Calculated properties

LDA gives wurtzite GaN with B on 16.7% of the cation sites ((0001) film at 0% biaxial strain, one quasi-random Ga40B8N48 cell, lowest unconstrained path found for polarization reversal in 48 formula units) (remark: not checked against measurements) a ferroelectric switching barrier of 117.2 meV per formula unit.
LDA gives wurtzite AlN with 16.7% Zn and 8.33% V on the cation sublattice (stress-free, one quasi-random Al36Zn8V4N48 cell, uniform polarization reversal through the layered hexagonal structure) (remark: not checked against measurements; a structure has almost no gap, so the k-mesh may be too coarse) a ferroelectric switching barrier of 186.2 meV per formula unit and a reaction energy of polarization switching, E_final − E_initial, without dopant rearrangement of 3.7 meV per formula unit.